DFT results

HZO (HfZrO₄) (Pc), point defect Rh_Hf, polar orthorhombic phase, Hf and Zr in alternate (001) planes, charge -2, spin 1/2, about C1 symmetry, nucleus: O with 2 Zr at 2.05 to 2.17 Å and 1 Hf at 2.09 Å, 2.64 Å from the atom with the most spin
functional: HSE06
remark: the sign means little, as η is near 1
CQ(¹⁷O): 1.51 MHz
ηQ: 0.97

copper dialuminide (CuAl₂) (I4/mcm), random substitution of aluminum by tin, 6.2 defects per 100 lattice sites, i.e. 9% of the Al sublattice
functional: r2SCAN on PBEsol geometries
Fermi-level DOS per atom: 0.31 states/(eV atom)

elementary step Ir(CH₂CHCH₂)(CO)₃* → Ir(CH₂CCH₂)(CO)₃* + H* on O-covered Ir(111) with 7.4 preadsorbed O atoms per nm², supercell area of 1.61 nm²
functional: rev-vdW-DF2
remark: the barrier may be far too high, as the path may not begin at the reactant's lowest pose
dTS(C-H), breaking bond: 1.47 Å
rigid-slab imaginary frequency at the first-order saddle point, given as a positive number: 562 cm-1
Bader charge on the adsorbate in the transition state (net): -0.14 e
ΔZPE‡ (forward): -0.16 eV

amorphous In-Ga-Zn-O (In:Ga:Zn = 1:4:1), O atom (bonded to 2 Ga and 1 Zn; 2.53 Å from the defect) at interstitial H (charge +1; as a hydroxyl; nearest metals Zn at 2.4 Å, Ga at 2.5 Å, Ga at 2.5 Å, In at 2.7 Å and In at 2.8 Å)
functional: LAK on r2SCAN geometries
remark: such values missed their lab check; a learned potential made the glass
¹⁷O quadrupolar coupling constant C_Q: 3.10 MHz

carbon on the oxygen site near the interface of a-SiO₂ on a-InGaZnO₄, in the amorphous SiO₂, 1.2 Å away from interface 1
functional: r2SCAN
remark: one site in one model; a metastable level in HSE06; the same calculation in HSE06 missed its lab check
(+1/0) charge transition level above the VBM of amorphous InGaZnO₄: 1.02 eV

substitutional H on one Al site 5.8 Å below the Al-terminated RuAl(100) surface, H against the vacancy wall, formation of the vacancy counted
functional: RPBE on rescaled rev-vdW-DF2 geometries
remark: the same calculation in rev-vdW-DF2 missed its lab check on pure metals
H-for-Al substitution energy vs. ½ H₂(g) and bulk Al: 3.94 eV

amorphous Si₄₀O₇₀ cell representing SiOₓ at x = 1.75, reaction Si-Si + NH3 → Si-NH2 + H-Si of one molecule with one Si-Si bond, at one 2.31 Å bond picked as typical, with the attacked Si bonded to 3 O and 1 Si, and the leaving Si to 3 O and 1 Si at angles of 104°, 112° and 113° to the bond, before the molecule comes
functional: r2SCAN+rVV10
remark: the glass is a bond-switching model
net Bader charge of the silicon atom under attack: 2.48 e
Bader effective charge of the departing Si atom: 2.61 e

θ-alumina (C2/m), point defect V_O, O site type: 3 × Al at mean 1.79 Å, spin polarization 0 μB at q = 0 and 1 μB at q = -1
functional: HISS + one-dimensional multiphonon theory with HSE06 coupling
remark: such values missed their lab check badly, and real capture can be far faster
direct multiphonon-emission cross section for conduction-band electron capture at 300 K, q = 0: 4.9e-16 cm²